With transition-state theory on HSE06-D3(BJ)//r2SCAN+rVV10 with a ωB97M-V cluster correction, we obtain for the reaction O-H* + O-BF2* → (O)2BF* + HF (later ligand exchange; following O-H* + BF3 → O-BF2* + HF; the grafted B is bonded to one O and one OH of the surface) on amorphous SiO2 with a surface OH density of 4.1 nm⁻² (slab area 1.45 nm² per cell) (remark: r2SCAN+rVV10 missed its lab check on barriers; one patch of a glass that a learned potential made) a base-10 logarithm of the rate constant in s⁻¹ for crossing the activation barrier at 100 °C of -1.3, a base-10 logarithm of the rate constant in s⁻¹ for crossing the activation barrier at 200 °C of 1.5, a base-10 logarithm of the rate constant in s⁻¹ for crossing the activation barrier at 300 °C of 3.4 and a base-10 logarithm of the rate constant in s⁻¹ for crossing the activation barrier at 400 °C of 4.7.
Calculations on the recoil ejection of HfBr2 from the surface of initially bare monoclinic HfO2(-111), then modified (O replaced by 2 Br: 3.1 per nm²) (kick along the outward normal to the group HfBr2 as a whole with ligands that it shared with its neighbours, which has 4 Hf-O and 3 Br-Hf bonds to the surface and whose Hf lies 2.50 Å below the highest atom, 1.31 nm² cell at 0 K, one trajectory after a recoil of 30.62 eV, the departing fragment being the kicked atoms with any ligands that hung on them, less any that have broken away) with r2SCAN molecular dynamics yield a magnetization inside the outgoing fragment's atomic spheres at 312.98 fs of 0.00 μ_B.